Formula; System; Theory; Remark; Lowest single-hop barrier (charge -1, from H on metal to a hydroxyl) [eV]
interstitial H in amorphous InGaZnO4 of low density (5.24 g/cm³); mean over 5 sites with 1 In around the site; hybrid DFT (HSE06); "a learned potential made the glass; not checked against measurements; in r2SCAN it would probably ionise first at some sites; a larger cell would probably lower r2SCAN's barrier at some sites"; 0.83